Simulation summary

When the three-pulse thermal ALD process for RhAl with RhF6 first, AlCl3 second and H2 third on Al- and Rh-co-terminated RhAl(110) (doses: 10 Pa for 2 s then 100 Pa for 10 s then 100 Pa for 10 s, with 5 s purges) is calculated with a mean-field microkinetic model on RPBE//rev-vdW-DF2 (worse than guessing on published processes) (remark: this model missed its lab check; saturation is unsure, as dense layers rebuild the surface; self-limited growth, off the film's composition; not yet steady), the net Al growth per cycle (200 °C) is 0.00 atoms/nm² and the net Rh growth per cycle (200 °C) is 1.2 atoms/nm².
When the reaction of adsorbed AlH<sub>3</sub>F with adsorbed WOF<sub>3</sub> to form adsorbed WHOF<sub>3</sub> and AlH<sub>2</sub>F on W(110) is calculated with harmonic transition-state theory on rev-vdW-DF2 (remark: this method missed its lab check on barriers; the saddle is only one stage's, and another may be higher; DFT didn't follow the whole path), the log10 of the forward rate constant in s⁻¹ (200 °C, per site at unit coverages) is -0.5, the log10 of the forward rate constant in s⁻¹ (300 °C, per site at unit coverages) is 1.9, the log10 of the forward rate constant in s⁻¹ (400 °C, per site at unit coverages) is 3.6 and the log10 of the backward rate constant in s⁻¹ (300 °C, per site at unit coverages) is 7.8.
When the dissociation of gaseous WO<sub>2</sub>(NH<sub>2</sub>)<sub>2</sub>⁻ into WO<sub>2</sub>(NH<sub>2</sub>) and NH<sub>2</sub>⁻ is calculated with ωB97M-V//ωB97X-D3(BJ) (remark: not checked against measurements), the dissociation energy at 0 K is 4.35 eV.
We ran HSE06 on Pca2₁ Hf<sub>0.75</sub>Zr<sub>0.25</sub>O<sub>2</sub> with an uncompensated oxygen-vacancy concentration of 3.12% of the O sublattice (zero stress, one Hf<sub>24</sub>Zr<sub>8</sub>O<sub>62</sub> special quasirandom structure (SQS)) (remark: not checked against measurements) and found that its calculated band gap (counting any defect levels) is 2.21 eV.
When the aq. reaction producing SiH(OH)<sub>2</sub>(SiH<sub>3</sub>) + SiH<sub>4</sub> from H<sub>2</sub>O + SiH(OH)(SiH<sub>3</sub>)<sub>2</sub> (purely implicit solvation in pure water, undissociated molecules at 1 M) is calculated with r2SCAN-D4/SMD//B3LYP-D4 (remark: checked against only a few measurements), the Gibbs energy of reaction at 25 °C is -100.7 kJ/mol.
We ran ωB97X-D3(BJ) (ωB97X-V for some structures) on the gas-phase reaction MoOF4 + cyclo[NHSiH2NHSiH2] → MoO(cyclo[NSiH2NHSiH2])F3 + HF (second reactant: a molecular model of a silazane ring of two Si; surface modeled: silicon nitride) (remark: a structure keeps a stray imaginary mode) and found that its activation entropy at 298 K and 1 bar (from separated reactants, singlet path) is -172.2 J/(mol K) and its zero-point contribution to the activation enthalpy (from separated reactants, singlet path) is -5.9 kJ/mol.
We ran scalar-relativistic r2SCAN on a single gas-phase pair of neutral Mg and Sc atoms (spin treatment: unrestricted, state: lowest found) and found that its net number of unpaired spins (1 Å apart) is 3, its net number of unpaired spins (1.1 Å apart) is 3, its net number of unpaired spins (1.2 Å apart) is 3, its net number of unpaired spins (1.3 Å apart) is 3, its net number of unpaired spins (1.4 Å apart) is 3 and its net number of unpaired spins (1.5 Å apart) is 3.
When the gas-phase dissociative electron attachment e⁻ + GaH3(NMe3) → GaH3⁻ + NMe3 is calculated with B2GP-PLYP-D3(BJ)//ωB97X-D3(BJ) (remark: not checked against measurements), the thermochemical threshold energy at 0 K is 0.92 eV.
When the Sr<sub>4</sub>Ti<sub>3</sub>O<sub>10</sub> member of the Ruddlesden-Popper homologous series ((001) film at -3% biaxial strain, space group Cmce, the ideal Ruddlesden-Popper cell's axes a ≤ b) is calculated with r2SCAN+rVV10 (remark: not checked against measurements; the Ruddlesden-Popper cell can't hold tilts that may lower it), the lattice constant a is 3.777 Å, the lattice constant b is 3.777 Å, the lattice constant c is 28.816 Å, the volume per formula unit is 205.49 Å³ and the mean bond angle at the anions that join octahedra is 169.1 degrees.
When C incorporated on the O sublattice (C<sub>O</sub>) in β-Ga<sub>2</sub>O<sub>3</sub> [C2/m] (3-fold O site (bonded to 2 tetrahedral Ga), q = +4, off-site C resembling a vacancy–interstitial pair, without phonon–carrier scattering, orientational average) is calculated with r2SCAN + T-matrix and Boltzmann transport (remark: this method missed its lab check on dopants that give free carriers; the defect's scattering is probably a little low; rough, as a distortion around the defect is nearly unstable), the lattice thermal conductivity at 300 K (1e17 defects/cm³) is 18.7 W/(m K), the lattice thermal conductivity at 300 K (1e18 defects/cm³) is 18.4 W/(m K), the lattice thermal conductivity at 300 K (1e19 defects/cm³) is 16.3 W/(m K), the lattice thermal conductivity at 300 K (1e20 defects/cm³) is 9.57 W/(m K) and the lattice thermal conductivity at 300 K (1e21 defects/cm³) is 4.04 W/(m K).
We ran PBEsol on r2SCAN geometries on one impact of a neutral 15 eV Ar atom on Br-terminated Si(100)-(2×1) (one Br per dimer atom) (incident along the normal, aimed at a point 0.1 Å from the highest atom, which is Br, on a line that passes 0.10 Å from Br 2.1 Å above the top and 0.70 Å from Si at the top, slab at 0 K, at the moment of the greatest force on the projectile) (remark: not checked against measurements; one trajectory, not a mean) and found that its potential energy (relative to the slab at rest and the projectile far away) is 10.10 eV.
We ran PBEsol on rescaled r2SCAN geometries (VASP) on Ge on In's site at the intrinsic stacking fault on (111) in InAs [F-43m] (charge state +1, relative to its bulk site on the lower-energy side of the polar fault) (remark: not checked against measurements; uncertain by about 0.005 eV from the potential step across the fault) and found that its site energy (0.4 Å from the fault's middle towards the cation face, in hexagonal stacking) is 0.027 eV, its site energy (3.1 Å from the fault's middle towards the anion face, in hexagonal stacking) is 0.045 eV and its site energy (4.0 Å from the fault's middle towards the cation face, in cubic stacking) is 0.001 eV.
When the aqueous conversion of [In(C6H4O2)(H2O)4]⁺ (octahedral, singlet, ligand bound by 2 phenolic O) to [In(C6H5O2)(OH)(H2O)4]⁺ (octahedral, singlet, ligand bound by 1 phenolic O, protonated at phenolic O) (balanced by liquid water; ligand, in any protonation state: catecholate) is calculated with ωB97M-V/SMD//B3LYP-D4 with no outer waters (remark: not checked against measurements), the standard Gibbs energy change at 25 °C is 21.4 kJ/mol.
We ran HSE06 on r2SCAN+rVV10 geometries on a substitutional N atom occupying the O site at the (011) wall between head-to-tail 90° domains in polar orthorhombic Hf<sub>0.5</sub>Zr<sub>0.5</sub>O<sub>2</sub> (Pca21) (a twin that exchanges b and c, by the operation (a,c,b), cations ordered in planes that alternate along a, charge -1, defect at (0.25, 0.75, 0.75) of the non-polar parent's cell, 3-fold O site, one defect per 75 Å² of wall) (remark: not checked against measurements; the periodic cell distorts the wall's potential step; uncorrected for its images' field, which can attract the wall) and found that its size of its energy difference between the two domains is 0.006 eV.
When a substrate-free film of 5 cation planes cut parallel to (100) from a halite-type GaN crystal (Fm-3m) (clean surface) is calculated with r2SCAN+rVV10 (remark: this method missed its lab check), the change from the bulk in the spacing between cation layers 1 and 2 (counted from the surface, mean of both faces) is -2.6 % and the change from the bulk in the spacing between cation layers 2 and 3 (counted from the surface, mean of both faces) is 0.4 %.
When tricarbonyl(trimethylenemethane)ruthenium adsorbed on a full inhibitor layer of acetylacetone (enol) (bound by Hacac + OH* → C5H7O2* + H2O; 2.0 per nm²) on amorphous TiO2 with 4.1 OH per nm² (1.46 nm² cell, gas at 10 Pa) is calculated with transition-state theory on rev-vdW-DF2//r2SCAN+rVV10 (remark: not checked against measurements; one patch of a glass that a learned potential made; with estimated vibrations), the log10 of the equilibrium fractional coverage by the intact molecule, ignoring reactions (250 °C) is -7.7.
When HF adsorbed on Co(0001) is calculated with RPBE//rev-vdW-DF2 (remark: the same calculation in rev-vdW-DF2 missed its lab check on binding energies), the harmonic free energy of adsorption at 10 Pa (200 °C) is 0.83 eV, the harmonic free energy of adsorption at 10 Pa (300 °C) is 1.01 eV and the harmonic free energy of adsorption at 10 Pa (400 °C) is 1.19 eV.
We ran transition-state theory on HSE06-D3(BJ)//r2SCAN+rVV10 on the reaction C3H9Si* + H2O → C3H10OSi + H* at a full inhibitor layer of (dimethylamino)trimethylsilane (bound by SiMe3(NMe2) + H* → SiC3H9* + C2H7N; 3.9 per nm²) on a-Ta<sub>2</sub>O<sub>5</sub> with an OH site density of 4.7 sites/nm² (in-plane cell area 1.27 nm², pressure of the gas 10 Pa) (remark: r2SCAN+rVV10 missed its lab check on layers' densities and losses; a higher saddle may lie on the way; one patch of a glass that a learned potential made; the loss may only thin the layer; the slab has a lower form; with estimated vibrations) and found that its log10 of the net rate per site in s⁻¹, ignoring competing reactions (150 °C) is -12.1, its log10 of the net rate per site in s⁻¹, ignoring competing reactions (250 °C) is -9.5, its log10 of the net rate per site in s⁻¹, ignoring competing reactions (350 °C) is -7.8 and its log10 of the net rate per site in s⁻¹, ignoring competing reactions (450 °C) is -6.5.
We ran r2SCAN on a Ga atom (bonded to 4 O; to 5 O without the defect; 2.45 Å from the defect) at an O vacancy holding two H (charge +2; as one H on metal and a hydroxyl; the missing O was bonded to 1 Ga and 3 Zn; nearest metals Zn at 1.8 Å, Zn at 1.9 Å, Zn at 2.1 Å, Ga at 2.4 Å and In at 3.4 Å) in amorphous In-Ga-Zn-O (In:Ga:Zn = 1:2:1) (remark: not checked against measurements; a learned potential made the glass; without the cell's charged background, about 0.2 eV higher per unit of positive charge; with the core hole its sign may differ) and found that its initial-state Ga 1s binding-energy shift (relative to its element's mean in the defect-free film) is 0.02 eV and its initial-state Ga 1s binding-energy shift (relative to the same atom without the defect) is 0.40 eV.
We ran r2SCAN+rVV10 on one Cl2 molecule in densified amorphous SiO<sub>2</sub> network (most stable site in a single supercell, center 2.53 Å from the nearest unperturbed host atom, shortest guest–host distance d(Cl–O) = 2.89 Å, static) (remark: the glass is a bond-switching model; for the intact gas, which may also react with the glass) and found that its Bader charge of the molecule is 0.01 e, its bond length in the molecule is 1.971 Å, its largest displacement of an atom of the glass is 1.06 Å, its strain energy of the glass is 0.16 eV and its strain energy that stays once the gas is removed is 0.09 eV.
When a free-standing 1.17 nm thick (001) film of MoSi<sub>2</sub> [I4/mmm] (9 atomic layers, Si termination top and bottom, bulk-truncated d<sub>12</sub>(Si–Mo) = 1.29 Å, ordered Cl adatoms (9.7 nm⁻²) on the top face only) is calculated with PBEsol on rescaled r2SCAN geometries (remark: this method missed its lab check on elements' work functions), the work function (mean of the top and bottom faces) is 4.85 eV.
When a Ga atom (bonded to 4 O; 3.17 Å from the defect) at interstitial H (charge +1; as a hydroxyl; nearest metals Ga at 2.5 Å, In at 2.7 Å, Ga at 2.9 Å, Ga at 3.2 Å and In at 3.2 Å) in amorphous In-Ga mixed oxide with a molar In-to-Ga ratio of 3:1 is calculated with r2SCAN (remark: such values missed their lab check; a learned potential made the glass), the quadrupole coupling C_Q of ⁷¹Ga is -18.6 MHz and the field-gradient asymmetry η is 0.27.
We ran PBEsol on HSE06 geometries on Ag on Zn's site in wurtzite ZnO [P63mc] (charge 0, spin 1/2, about C3v symmetry, nucleus: O with 3 Zn at 2.00 Å and 1 Ag at 2.08 Å, 2.08 Å from the atom with the most spin) and found that its isotropic ¹⁷O hyperfine coupling a is -31.9 MHz, its axial ¹⁷O hyperfine coupling b (A∥ = a + 2b) is -34.2 MHz, its quadrupole coupling eQVzz/h of ¹⁷O is -3.33 MHz and its net spin on the atom (in its Voronoi cell) is 0.223 electrons.
We ran LAK on r2SCAN geometries on an O atom (neighbours Ga at 1.86 Å (which has 3 O), Zn at 1.89 Å (3 O), In at 2.11 Å (5 O); 2.09 Å from the defect) at an O vacancy holding one H (charge +1; as H on metal; the missing O was bonded to 2 In, 1 Ga and 1 Zn; nearest metals Ga at 1.8 Å, In at 2.1 Å, Zn at 2.5 Å, In at 2.5 Å and In at 3.6 Å) in amorphous In-Ga-Zn-O (In:Ga:Zn = 2:3:1) (remark: such values missed their lab check; a learned potential made the glass) and found that its quadrupole coupling C_Q of ¹⁷O is 4.87 MHz and its field-gradient asymmetry η is 0.23.
We ran RPBE ΔSCF on r2SCAN+rVV10 geometries on an N atom (bonded to 2 C and Y; one of 6 alike) of gaseous tris(N,N'-diisopropylformamidinato)yttrium (Y(iPr-fmd)3) (molecule in vacuo) (remark: its lab check passed, but lacked some of these elements) and found that its core-level N 1s binding energy (from the vacuum level, calibrated to one measured line) is 402.64 eV and its core-level N 1s binding-energy shift (relative to N bonded to 3 H in gaseous NH3) is -2.88 eV.
We ran rev-vdW-DF2 on cleavage of fluorine from surface-bound SiHF, with SiH and F both staying adsorbed, on NiSi<sub>2</sub>(111) terminated by silicon (remark: not checked against measurements) and found that its reaction energy (each species adsorbed separately) is -0.25 eV.
We ran r2SCAN on an O atom (bonded to 1 In, 2 Ga and 1 Zn; 2.92 Å from the defect) at an O vacancy holding two H (charge 0; as two H on metals; the missing O was bonded to 1 In, 1 Ga and 1 Zn; nearest metals Ga at 1.9 Å, Zn at 2.3 Å, In at 2.5 Å, Ga at 2.8 Å and Ga at 3.1 Å) in InGaZnO<sub>4</sub> in the amorphous state (remark: not checked against measurements; a learned potential made the glass; includes a lasting rearrangement of the glass; with the core hole its sign may differ) and found that its initial-state O 1s binding-energy shift (relative to its element's mean in the defect-free film) is -0.19 eV and its initial-state O 1s binding-energy shift (relative to the same atom without the defect) is -0.12 eV.
When interstitial H in amorphous In-Ga-Zn oxide (In:Ga:Zn = 1:4:1) (charge +1, as a hydroxyl whose O is bonded to Ga at 2.03 Å, In at 2.22 Å, In at 2.23 Å, with the next O 2.13 Å from H) is calculated with r2SCAN (remark: a learned potential made the glass; this method's wavenumbers just missed their lab check), the harmonic O-H stretch wavenumber is 3761 cm-1, the O-H bond length is 0.963 Å and the Bader charge of H is 0.58 e.
We ran scalar-relativistic LDA on a single gas-phase pair of neutral S and V atoms (lowest-energy state found, classical scattering from the repulsive branch, as a function of c.m. collision energy) (remark: not checked against measurements) and found that its momentum-transfer cross section (at 100 eV) is 3.05 Å², its momentum-transfer cross section (at 300 eV) is 1.85 Å², its momentum-transfer cross section (at 1000 eV) is 0.885 Å² and its momentum-transfer cross section (at 3000 eV) is 0.396 Å².
When Cl on S's site next to N on S's site in 2H-WS2 [P63/mmc] (2H polytype, at the measured lattice, charge 0, C3v symmetry, local vibrational mode: the 3rd highest of 3, mostly of atoms other than the defect's N, in a phonon gap) is calculated with r2SCAN (remark: its lab check passed, but had no case like this), the harmonic wavenumber is 199 cm-1 and the harmonic wavenumber (¹⁵N in place of ¹⁴N at the defect's N) is 199 cm-1.
When Ti(CH<sub>3</sub>CH(CH<sub>3</sub>)O)(NH<sub>3</sub>)(ad) → Ti(NH<sub>3</sub>)(ad) + CH<sub>3</sub>CH(CH<sub>3</sub>)O(ad) on TiN(100) (N/Ti termination) is calculated with rev-vdW-DF2 (remark: this method puts whole depositions too far uphill), the reaction energy (each species adsorbed separately) is 1.33 eV.
When dissolved Ru in Zr [P63/mmc] is calculated with PBEsol on r2SCAN geometries (remark: the same calculation in r2SCAN missed its lab check), the equilibrium activation energy of diffusion as an interstitial, from its most stable site is 0.90 eV.